Simulation summary

B–O bond cleavage in B(OH)₂-OB(OH)₂ (a cluster model of B₂O₃) by F⁻ in aqueous solution, 3 additional explicit H₂O, etchant at 1 mol L⁻¹, associative reaction path / DLPNO-CCSD(T)/CBS//B3LYP-D4 plus ωB97M-V/SMD solvation (remark: this method missed its lab check) / Gibbs energy barrier at 25 °C (largest rise from the reactants or any minimum reached first): 70.1 kJ/mol / log10 of the Eyring rate per bond in s⁻¹ (25 °C, 1 mol/L of etchant): 0.5